| Formula | Space group | Case | Functional | Remark | Result |
|---|---|---|---|---|---|
| manganese platinum fluoride (MnPtF₆) | R3̄, No. 148 | - | HISS | - | net moment 0.0 μB/atom |
| SnGe | C2/m | at 2 GPa | PET-MAD-S 1.6 (machine-learned potential) | - | volume 28 Å³/atom |
| lanthanum platinum magnesium nitride (La₂PtMgN) | P4/mmm, No. 123 | - | r²SCAN | - | density of states within about 0.2 eV of the Fermi level 0.472 states/eV per atom |
| Ti2Fe3S4 | Cm | - | HSE | doubtful | net moment 0.9 μB/atom |
| Sc-Zn-Sn compound Sc₂Zn₂Sn | Cmmm, No. 65 | - | r²SCAN | - | volume 19 Å³/atom |
| tantalum cobalt germanide (TaCoGe) | P4/nmm, No. 129 | uniaxial strain ∥ [001]: -0.75% | DFT-LDA | - | density of states within about 0.2 eV of the Fermi level 0.435 states/eV per atom |
| PbGe3 | R-3m | - | r2SCAN+rVV10 | - | volume 27 Å³/atom |
| beryllium magnesium cadmium telluride (BeMgCd₂Te₄) | P4̄2m, No. 111 | -1.6% isotropic strain within the (001) plane | HSE | - | computed smallest direct gap 2.345 eV |